Simulation summary

| Compound | Space group | Case | Functional | Remark | Result |
|---|---|---|---|---|---|
| rhombohedral Ag4In | R-3m | (10-11) surface plane, 7.7 Å thick | r2SCAN+SOC | - | density of states N(E) averaged over approximately E_F ± 0.2 eV 0.325 states/eV per atom |
| rhombohedral CoCu6Al | R-3m | (11-20) surface plane, 4.0 Å thick | r2SCAN | - | density of states N(E) averaged over approximately E_F ± 0.2 eV 0.413 states/eV per atom; spin polarisation near the Fermi level -13.59 %; largest atomic spin magnetic moment 1.892 Bohr magnetons |
| hexagonal MnS2 | P6_3mc | freestanding sheet, 1 layer thick | r2SCAN+rVV10 | - | total magnetic moment per atom 1.00 μ_B/atom |
| monoclinic Mo2ReSe6 | Cm | freestanding sheet, 2-layer | MS-B86bl | - | density of states N(E) averaged over approximately E_F ± 0.2 eV 0.459 states/eV per atom |
| tetragonal Ba2F2BrI | P4mm | - | HSE06 | - | calculated widest band gap in the vicinity of the Fermi level 5.443 eV; calculated E_LUMO − E_HOMO 5.443 eV |
| monoclinic RbHgBr3 | C2/m | - | PET-OMat-S (machine-learned potential) | without LO-TO splitting | highest-frequency Γ mode without LO–TO splitting 176 cm^-1 |
| CuIrS2 | - | (11-20) film, about 14 Å thick (on the ordered crystal's own axes), with Ti for the outermost Ir | HSE06 | doubtful: this k-mesh is coarse for a metal | WF 4.32 eV |
| rhombohedral TlSnCl3 | R3c | point defect In_Sn, on 1 of 6 sublattice sites | HSE06 | - | calculated widest band gap in the vicinity of the Fermi level 1.269 eV; calculated E_LUMO − E_HOMO 0.000 eV |